According to HSE06+rVV10 on r2SCAN+rVV10 geometries, one Li atom on free-standing monolayer 1H-WS2 with a vacancy of one W and three of its S neighbours (cut from the upper face) (where it lands from above, in a periodic sheet of 77 atoms) has a HOMO energy referenced to vacuum at the atom-bearing face of -5.36 eV and an E_LUMO − E_vac (atom side) of -4.60 eV. At the r2SCAN+rVV10 level, one Na atom on a free-standing 1H-MoS2 sheet with an O impurity on one S site of the upper surface (landing site when arriving from above, periodic 81-atom sheet) (remark: the spin state depends on the k-mesh) shows a HOMO energy referenced to vacuum at the atom-bearing face of -3.90 eV and an E_LUMO − E_vac (atom side) of -3.83 eV. According to r2SCAN+rVV10, one Ir atom on free-standing monolayer 1T-HfS2 with one S vacancy in the upper face (where it lands from above, in a periodic sheet of 47 atoms) has a HOMO energy referenced to vacuum at the atom-bearing face of -6.60 eV and an E_LUMO − E_vac (atom side) of -6.17 eV. At the HSE06+rVV10 on r2SCAN+rVV10 geometries level, one K atom on free-standing monolayer h-BN with a four-atom hole (one N and its three neighbours) whose 6 rim atoms each carry one H (where it lands, in a periodic sheet of 74 atoms) shows a HOMO energy referenced to vacuum at the atom-bearing face of -2.68 eV and an E_LUMO − E_vac (atom side) of -1.89 eV. According to r2SCAN+rVV10, one sodium atom on an unsupported, defect-free monolayer of 1T-SnS2 (adsorbed state, 48-atom supercell of the sheet) (remark: the spin state depends on the k-mesh) has a HOMO energy referenced to vacuum at the atom-bearing face of -4.46 eV and an E_LUMO − E_vac (atom side) of -4.36 eV. According to HSE06+rVV10 on r2SCAN+rVV10 geometries, one Ta atom on free-standing monolayer 1H-MoSe2 with a vacancy of one Mo and all its six Se neighbours (where it lands, in a periodic sheet of 74 atoms) has a HOMO energy referenced to vacuum at the atom-bearing face of -5.63 eV and an E_LUMO − E_vac (atom side) of -5.18 eV. According to HSE06+rVV10 on r2SCAN+rVV10 geometries, one Sb atom on unsupported monolayer h-BN with a four-atom pore (one N and its three neighbours missing) (adsorbed state, 68-atom supercell of the sheet) has a HOMO energy referenced to vacuum at the atom-bearing face of -6.31 eV and an E_LUMO − E_vac (atom side) of -4.59 eV. At the r2SCAN+rVV10 level, one Na atom on a free-standing trigonal-prismatic (1H) WSe2 monolayer missing one Se atom from its upper face (landing site when arriving from above, periodic 80-atom sheet) shows a HOMO energy referenced to vacuum at the atom-bearing face of -4.25 eV and an E_LUMO − E_vac (atom side) of -3.61 eV. According to r2SCAN+rVV10, single Cr atom on freestanding 1H-MoS2 monolayer with an S divacancy formed by removing the top and bottom S atoms of one column (adsorbed state, 79-atom supercell of the sheet) has a HOMO energy referenced to vacuum at the atom-bearing face of -5.24 eV and an E_LUMO − E_vac (atom side) of -4.57 eV. According to HSE06+rVV10 on r2SCAN+rVV10 geometries, free-standing h-BN monolayer with one B vacancy and one Rh adatom, at 2% biaxial tensile strain (adsorbed state, 71-atom supercell of the sheet) has a HOMO energy referenced to vacuum at the atom-bearing face of -5.93 eV and an E_LUMO − E_vac (atom side) of -2.57 eV. According to r2SCAN+rVV10, single Au atom on freestanding pristine hexagonal bilayer SiO2 (adsorbed state, 84-atom supercell of the sheet) has a HOMO energy referenced to vacuum at the atom-bearing face of -5.92 eV and an E_LUMO − E_vac (atom side) of -4.70 eV. At the HSE06+rVV10 on r2SCAN+rVV10 geometries level, Al/h-BN (one Al atom, pristine unsupported monolayer) (adsorbed state, 72-atom supercell of the sheet) shows a HOMO energy referenced to vacuum at the atom-bearing face of -3.33 eV and an E_LUMO − E_vac (atom side) of -2.25 eV.